* gas-phase protolysis TaH3Cp2 + CH3SH → TaH3(CH3S)Cp + CpH: PW6B95-D3(BJ)//ωB97X-D3(BJ) (remark: the same calculation in ωB97M-V missed its lab check on transition metals' reaction enthalpies) ΔHr(T = 298 K) 116.2 kJ/mol
* hydroxylated α-cristobalite SiO2(101) (single silanols, 4.9 OH/nm²), band of the Si-O stretch of OH bonded to Si (the lower in wavenumber of 2 such; one mode per cell) at the reacting site before the step O-Mo(NMe2)3* → O-MoH(NMe2)2* + MeN=CH2 (earlier: Mo(NMe2)4 binds at O-H and loses NMe2 as HNMe2), 1.6 nm² per periodic cell: r²SCAN+rVV10 (remark: not checked against measurements) IIR per cell (E ⊥ surface) 21 km/mol
* the aqueous cleavage of the Si-C bond of Si(OH)3-CH2F (a cluster model of a low-k film, as made or after a plasma) by water, 3 further explicit waters, in pure water, associative path: PBE0-D3(BJ)/SMD//B3LYP-D4 (remark: this method missed its lab check; the change with temperature is unreliable) log10 of the Eyring rate constant per bond (s⁻¹) in pure water at 80 °C -14.6, log10 of the Eyring rate constant per bond (s⁻¹) in pure water at 160 °C -11.3
* bare Ge(100), with buckled dimers (p(2×2)), C atom (bonded to 3 H and C; one of 2 alike) of intact adsorbed Ru(EtCp)2, coverage 0.78 per nm²: PBEsol ΔSCF on r²SCAN+rVV10 geometries (remark: its lab check passed, but had no case like this; partly dissociated, with a bond stretched by over 18%) C 1s binding energy (referenced to the vacuum level of the adsorbate-free surface, calibrated to one measured line) 289.88 eV
* gaseous Y(OH)(OEt)2, name: diethoxo(hydroxo)yttrium: binary-encounter-Bethe (BEB) theory on Hartree-Fock orbitals with an ωB97M-V threshold (remark: not checked against measurements) Maxwellian-averaged ionization rate coefficient at an electron temperature of 2 eV 4.3e-16 m³/s, Maxwellian-averaged ionization rate coefficient at an electron temperature of 3 eV 3.5e-15 m³/s, Maxwellian-averaged ionization rate coefficient at an electron temperature of 5 eV 2.4e-14 m³/s, Maxwellian-averaged ionization rate coefficient at an electron temperature of 10 eV 1.3e-13 m³/s
* the gas-phase dissociative electron attachment e⁻ + MoO2Cl(NMe2) → MoO2Cl + NMe2⁻: CCSD(T)//ωB97X-D3(BJ) (remark: not checked against measurements; some of this molecule's thresholds have a large triples correction) thermodynamic energy threshold E_thr at 0 K 3.25 eV
* nickel disilicide in Fm-3m, vacancy-mediated migration of Zn, Si-site substitutional–vacancy pair, vacancy also on the Si site: r²SCAN (remark: not checked against measurements) vacancy–solute binding energy, positive for attraction -0.13 eV
* MgZn3Se4 in P-43m, Gd on Zn's site, an ordered alloy, with the pure elements as reservoirs: rev-vdW-DF2 with HSE06 band edges (remark: the guest's 4f shell is frozen; not checked against measurements) formation energy with the Fermi level at midgap -1.61 eV, equilibrium charge state for a mid-gap Fermi level 1 e